formula  case  theory  remark  result
2H-WS2 (space group P63/mmc) with Fe replacing 4.17% of the W atoms (7.7×10²⁰ cm⁻³)  bulk layered host, neutral dopant superlattice, pristine r2SCAN+rVV10 lattice constants, dopant site symmetry -6m2, without spin-orbit coupling  LAK on r²SCAN+rVV10 geometries  not checked against measurements; another form is close in energy, and other methods may prefer it; the valence band edge is ill-defined  doping-induced shift of the lowest level of the split valence band edge (majority spin) -0.253 eV; spectral weight of the lowest level of the split valence band edge (majority spin) 60 %; doping-induced energy shift of the second-lowest VBM sublevel, majority spin 0.609 eV; majority-spin spectral weight carried by the second-lowest level arising from the splitting of the valence band maximum (VBM) 35 %
crystalline InAlP2 (P-4m2) with 3.4×10²⁰ cm⁻³ of Cd impurities at 3.12% In-site occupancy  non-SOC calculation, ordered alloy host at its undoped r2SCAN lattice constants, periodic neutral impurity array  r²SCAN  not checked against measurements  Ev(doped) − Ev(undoped) for the lowest sublevel of the split edge -0.247 eV; spectral weight (SW) of the lowest of the levels split from the top of the valence band 12 %; energy shift upon doping of the second-lowest component of the split valence band maximum 0.070 eV; VBM spectral weight (second split component from the bottom) 88 %